Calculated properties

ordered Cs$_{0.4}$Li$_{0.6}$I(010) [#12] (4.7 Å film) was studied in LDA, where its VBM depth below vacuum equals 6.1 eV. FeCaO$_{2}$Cl(100) [#12] (18.7 Å film) was studied in r2SCAN (remark: not the ground state), where its VBM depth below vacuum equals 5.5 eV. An ultrathin sheet of AlInS$_{3}$ [#36] (1 layer) was studied in HSE06+D3, where its VBM depth below vacuum equals 7.6 eV. ZnBaO$_{2}$(100) [#62] (11.9 Å film) was studied in HSE06, where its VBM depth below vacuum equals 3.8 eV. Within LDA, HgCd$_{2}$O$_{3}$(010) [#44] (21.7 Å film) is found to have a VBM depth below vacuum of 6.0 eV. Ta$_{2}$Sr$_{2}$O$_{7}$(110) [#12] (11.2 Å film) was studied in r2SCAN+D3(BJ), where its VBM depth below vacuum equals 6.3 eV. A (100)-cut slab of SnFr$_{2}$I$_{4}$ (about 12 Å thick (on the ordered crystal's own axes), with Cl for the outermost I) was studied in HISS, where its VBM depth below vacuum equals 5.1 eV. Within HSE06, GdS$_{2}$(001) [#14] (11.6 Å film) is found to have a VBM depth below vacuum of 5.6 eV.